At the DFT (r2SCAN) level, Ca substituting for Mg (site 1 of 2) in Mg2WMoO6 [R3] (1 in 8) (remark: doubtful: the average over energy may be far from the value at the Fermi level itself, and can even change the other way) shows a DOS near E_F (about ±0.4 eV) of 0.215 states/eV per atom.

At the DFT (r2SCAN) level, RuNbO4 [P-421m] shows a DOS near E_F (about ±0.4 eV) of 0.353 states/eV per atom.

According to DFT-PBEsol, a neutral Pd vacancy (6-fold site) in MgZrPd [P31m] (27-atom cell) has a DOS near E_F (about ±0.4 eV) of 0.872 states/eV per atom.

At the r2SCAN-L level, a neutral vacant N site in LaN₂Rh₂Sr [No. 115] (simulation box of 24 atoms) shows a DOS near E_F (about ±0.4 eV) of 0.600 states/eV per atom.

According to hybrid DFT (HSE06), a neutral O interstitial defect in Ge₂Rh₃Zr [No. 194] (simulation box of 36 atoms) has a DOS near E_F (about ±0.4 eV) of 0.242 states/eV per atom.

According to hybrid DFT (HSE06), Mo at the Nb position (site 4 of 4) in C₃Nb₄Ta₂ [No. 8] (substitution level 1/12) has a DOS near E_F (about ±0.4 eV) of 0.256 states/eV per atom.

According to SOGGA, LaPt2Ni [C2/m] has a DOS near E_F (about ±0.4 eV) of 0.776 states/eV per atom, a DOS spin polarization near E_F of -4.89 % and a maximum local spin moment of 0.171 μB.

According to vdW-DF, Ba₄InO [No. 88] has a DOS near E_F (about ±0.4 eV) of 0.925 states/eV per atom.

According to hybrid DFT (HSE06), Pd at the Ni position in calcium nickel nitride [No. 131] (dopant: Pd, 12.5%) has a DOS near E_F (about ±0.4 eV) of 0.369 states/eV per atom.

According to DFT (r2SCAN), MgMoO₄Sc [No. 74] has a DOS near E_F (about ±0.4 eV) of 0.370 states/eV per atom.

According to DFT (r2SCAN), K at the Sr position in P₂RhRuSr [No. 119] (substitution level 1/5) has a DOS near E_F (about ±0.4 eV) of 0.269 states/eV per atom.

According to hybrid DFT (HSE06), HfTi7C4N4 [R3m] has a DOS near E_F (about ±0.4 eV) of 0.208 states/eV per atom.